Calculated properties

Within r²SCAN+rVV10, the reaction Ga-O + H2 → Ga-H + H-O of one molecule with one Ga-O bond in amorphous phase of Ga₂O₃ (at one 1.87 Å bond picked as typical, with the attacked Ga bonded to 4 O, and the leaving O to 3 Ga at angles of 111° and 121° to the bond, before the molecule comes) (remark: a learned potential made the glass) is found to have a QTAIM charge of the attacked Ga center of 1.91 e and a partial charge (Bader) on the leaving O of -1.29 e.